{"formula": "Pt2 Sb1 Sn3", "sg": "Pn-3m", "xc": "r²SCAN", "V/N [A^3/atom]": 23.1}
{"formula": "Nb7 Zr1(110) slab", "sg": "P4/mmm", "xc": "r²SCAN", "surface energy [J m-2]": 2.07}
{"formula": "Ba3 Pd2 S1", "sg": "Pmmn", "xc": "r²SCAN", "volumetric mass density [g/cm^3]": 5.71, "energy relative to competing phases [meV/atom]": 28, "cohesive energy [eV per atom]": 4.05, "DOS(EF) [per eV per atom]": 0.08}
{"formula": "Cu2 Mg1 S4 Ti1", "sg": "P-42m", "xc": "HSE06", "calculated Eg^dir [eV]": 2.68}
{"formula": "Cd1 Na8 O12 Pd1 Sc4", "sg": "P-1", "xc": "r2SCAN+rVV10", "volumetric mass density [g/cm^3]": 4.01, "energy relative to competing phases [meV/atom]": 31, "cohesive energy [eV per atom]": 4.96}
{"formula": "barium tungstate-II", "xc": "r2SCAN+U", "net magnetization [μB/atom]": 0.00}
{"formula": "Cu2 O11 Pa4", "sg": "C2/c", "xc": "r2SCAN+U", "formation energy [eV per atom]": -3.30}
{"formula": "Ga2GeSe", "sg": "I-42d", "xc": "HSEsol", "net magnetization [μB/atom]": 0.00}